Computed values

## rs-Al0.75Sc0.25N with 4.17 cation% Mg and 4.17 cation% Si, fully relaxed Al32Sc12Si2Mg2N48 supercell, one special quasi-random structure
r2SCAN+rVV10 results
effective CN of Al: 5.9
average bond distance of Al to its bonded neighbors: 2.054 Å
effective CN of Sc: 5.9
average bond distance of Sc to its bonded neighbors: 2.154 Å
effective CN of Mg: 5.9
average bond distance of Mg to its bonded neighbors: 2.152 Å

## (Mg, Hf) co-doped layered hexagonal AlN with 8.33% Mg and 8.33% Hf on the cation sites, layers held flat, Al40Mg4Hf4N48 SQS supercell, one configuration, coherent with wurtzite (0001) at 0% biaxial strain
r2SCAN+rVV10 results
effective CN of Al: 3.5
average bond distance of Al to its bonded neighbors: 1.836 Å
effective CN of Mg: 4.1
average bond distance of Mg to its bonded neighbors: 1.987 Å
effective CN of Hf: 4.3
average bond distance of Hf to its bonded neighbors: 2.012 Å

## Ga/Gd co-doped zinc-blende AlN (4.17% Ga and 4.17% Gd, as fractions of cation sites), fully relaxed Al44Ga2Gd2N48 supercell, one special quasi-random structure
r2SCAN+rVV10 results
effective CN of Al: 4.0
average bond distance of Al to its bonded neighbors: 1.896 Å
effective CN of Gd: 4.0
average bond distance of Gd to its bonded neighbors: 2.206 Å
effective CN of Ga: 4.0
average bond distance of Ga to its bonded neighbors: 1.952 Å

## layered hexagonal AlN (layers constrained to be planar) co-doped with 8.33% Ti on the cation sublattice and 8.33% C on the anion sublattice, fully relaxed Al44Ti4C4N44 supercell, one special quasi-random structure
r2SCAN+rVV10 results
effective CN of Al: 4.7
average bond distance of Al to its bonded neighbors: 1.956 Å
effective CN of Ti: 4.8
average bond distance of Ti to its bonded neighbors: 2.005 Å
effective CN of N: 4.7
average bond distance of N to its bonded neighbors: 1.957 Å

## rock salt AlN with Dy on 25% of the cation sites, stress-free, one quasi-random Al36Dy12N48 cell
r2SCAN+rVV10 results
effective CN of Al: 5.0
average bond distance of Al to its bonded neighbors: 2.021 Å
effective CN of Dy: 5.6
average bond distance of Dy to its bonded neighbors: 2.320 Å
effective CN of N: 4.6
average bond distance of N to its bonded neighbors: 2.058 Å

## layered hexagonal (held flat) AlN with Zn on 16.7% of the cation sites and Si on 16.7% of the cation sites, clamped to the wurtzite phase's (0001) plane at +3% biaxial strain, one quasi-random Al32Zn8Si8N48 cell
r2SCAN+rVV10 results
effective CN of Al: 3.9
average bond distance of Al to its bonded neighbors: 1.884 Å
effective CN of Zn: 4.0
average bond distance of Zn to its bonded neighbors: 1.992 Å
effective CN of Si: 3.7
average bond distance of Si to its bonded neighbors: 1.766 Å

## (B, Lu) co-doped layered hexagonal AlN with 4.17% B and 4.17% Lu on the cation sites, layers held flat, fully relaxed Al44B2Lu2N48 supercell, one special quasi-random structure
r2SCAN+rVV10 results
effective CN of Al: 4.5
average bond distance of Al to its bonded neighbors: 1.939 Å
effective CN of B: 3.0
average bond distance of B to its bonded neighbors: 1.594 Å
effective CN of Lu: 4.8
average bond distance of Lu to its bonded neighbors: 2.132 Å

## (Zn, Zr) co-doped layered hexagonal AlN with 8.33% Zn and 8.33% Zr on the cation sites, layers held flat, Al40Zn4Zr4N48 SQS supercell, one configuration, coherent with wurtzite (0001) at -1% biaxial strain
r2SCAN+rVV10 results
effective CN of Al: 3.3
average bond distance of Al to its bonded neighbors: 1.809 Å
effective CN of Zn: 3.3
average bond distance of Zn to its bonded neighbors: 1.911 Å
effective CN of Zr: 4.0
average bond distance of Zr to its bonded neighbors: 2.003 Å

## layered hexagonal (held flat) AlN with Sr on 12.5% of the cation sites and Si on 12.5% of the cation sites, stress-free, one quasi-random Al36Sr6Si6N48 cell
r2SCAN+rVV10 results
effective CN of Al: 4.1
average bond distance of Al to its bonded neighbors: 1.937 Å
effective CN of Si: 4.3
average bond distance of Si to its bonded neighbors: 1.847 Å
effective CN of Sr: 4.8
average bond distance of Sr to its bonded neighbors: 2.342 Å

## Ca/Si co-doped zinc-blende Al0.67Sc0.33N (8.33% Ca and 8.33% Si, as fractions of cation sites), fully relaxed Al24Sc16Si4Ca4N48 supercell, one special quasi-random structure
r2SCAN+rVV10 results
effective CN of Al: 3.9
average bond distance of Al to its bonded neighbors: 1.914 Å
effective CN of Sc: 3.9
average bond distance of Sc to its bonded neighbors: 2.073 Å
effective CN of Ca: 4.0
average bond distance of Ca to its bonded neighbors: 2.274 Å